Gd2S3 (Pnma, orthorhombic) by a learned potential, on slabs that it relaxed and DFT didn't → ⟨γ⟩_Wulff (MLIP-relaxed slabs, not DFT-relaxed) 0.92 J/m^2, area fraction of the dominant facet family in the Wulff shape (MLIP-relaxed slabs, no DFT relaxation) 32 %, flatness of the equilibrium crystal shape from slabs relaxed with a machine-learning potential rather than DFT 1.26, equilibrium morphology elongation (slabs optimised with an ML potential, not with DFT) 1.27, Wulff shape sphericity (MLIP-relaxed slabs, no DFT relaxation) 0.92
AlRhO3(11-20) slab (R3c, rhombohedral) by DFT-r2SCAN → surface energy 2.32 J/m^2
Y5Ni10Ir2 (Imm2, orthorhombic) by DFT-r2SCAN → ΔE_f -0.43 eV/atom
HfCo2Si2 (Pbcm) by DFT-r2SCAN → rms Fermi velocity 2.75 10⁵ m/s, intraband plasma frequency for a-axis polarisation 2.55 eV, b-axis plasma frequency 3.24 eV, plasma frequency along the c axis 2.47 eV
Mg4W3TeO16 (P2), neutral O vacancy, O-rich by DFT-r2SCAN → formation energy E_f 2.47 eV
Li10PbHg5Sn4Te20 (I-4, tetragonal), Cu_i center by r2SCAN+rVV10 → Δμ_tot of the cell upon incorporation of a single Cu atom 0.00 Bohr magnetons
Cu3Al(001) slab (Pmmn, orthorhombic) by r2SCAN+rVV10 → surface energy 1.71 J/m^2
CmZnPO (R-3m, rhombohedral) by DFT-r2SCAN → volume per atom 17.3 Å³ per atom
CeAl2N3 (Cmc2_1, orthorhombic) by DFT-HSE06 → theoretical band-gap energy 2.16 eV
Ni2Mo3O11 (P-1, triclinic) by r2SCAN+U+rVV10 → maximum local moment m_max 1.68 Bohr magnetons, magnetization 0.00 T, magnetic energy difference ΔE = E_other − E_FM (lowest-energy other order) -8.3 meV per magnetic atom
YWMoO6 (Pna2_1, orthorhombic) by r2SCAN+U+rVV10 → volume per atom 12.2 Å³ per atom
La6Ce3N10 (R-3m) by DFT-r2SCAN → compression modulus 129 GPa
Pa4N5Te3 (I4/mmm, tetragonal) by DFT-r2SCAN → theoretical band-gap energy 0.00 eV
YThRu2 (Amm2, orthorhombic) by DFT-r2SCAN (remark: the magnetic order is undecided) → net magnetization 0.06 μB/atom
fergusonite-type NdTaO4(010) slab by DFT-r2SCAN (remark: 4f levels left out) → ionization potential (IP) 7.40 eV
L12 Co3Al, H_i center by DFT-r2SCAN → Δμ_tot of the cell upon incorporation of a single H atom -1.54 Bohr magnetons, net moment loss −ΔM on addition of one H atom 1.54 Bohr magnetons
TaMoO5 (C2/c, monoclinic) by r2SCAN+U (remark: the magnetic order is undecided) → net magnetization 0.14 μB/atom
AgS2O7 (C2/c, monoclinic) by DFT-r2SCAN → compression modulus 16 GPa
Y2WN2 (P4/nmm), dilute O solute by DFT-r2SCAN → ΔH_sol(O on N site) -6.85 eV, enthalpy of solution of O substituting for N at the solubility limit 0.09 eV, change in supercell volume on replacing one nitrogen atom with oxygen -2.1 Å^3
CsAg5Se3(100) slab (P4_2/mnm, tetragonal) by DFT-r2SCAN → surface energy 0.38 J/m^2
Co2NiPt3 (C2/m), (001) surface by DFT-r2SCAN → WF 4.98 eV
TiPt2Cd (Pmmn, orthorhombic) by DFT-r2SCAN → volume per atom 16.1 Å³ per atom
TiSb(210) slab (P2_13, cubic) by DFT-r2SCAN → surface energy 1.07 J/m^2
BaTiO3 (Cmcm, orthorhombic) by DFT-r2SCAN → mass density 4.31 g/cc, ΔE vs. competing phases 62 meV/atom, cohesive energy 6.39 eV/atom; vs experiment: BaTiO3 (P4mm): density 5.9 g/cm³
Y11W12SbO48 (Cm) by r2SCAN+U → mass density 7.19 g/cc, ΔE vs. competing phases 91 meV/atom
X2-Sc2SiO5 by DD-RSH-CAM → theoretical band-gap energy 8.33 eV
PdCO3 (P2_1/m, monoclinic) by HSE06+D3 → ΔE_f -0.91 eV/atom
Ba2CuP (P63/mmc) by r2SCAN+rVV10 → ΔE_f -0.64 eV/atom
Sc16Pt7Ge8 (Pm, monoclinic) by DFT-r2SCAN → mass density 7.29 g/cc, ΔE vs. competing phases 39 meV/atom, cohesive energy 5.44 eV/atom, electronic density of states at the Fermi level N(E_F) 0.30 per eV per atom
La2TiVO6(10-1) slab (P2_1/c, monoclinic) by r2SCAN+U → surface energy 1.38 J/m^2
Mg2C3 (Pnnm) by DFT-r2SCAN → mass density 2.24 g/cc, ΔE vs. competing phases 59 meV/atom, cohesive energy 5.19 eV/atom; vs experiment: density 2.21 g/cm³ (X-ray density)
ZnAl2SiN4(110) slab (Pc, monoclinic) by DFT-r2SCAN (remark: may be polar) → surface energy 2.25 J/m^2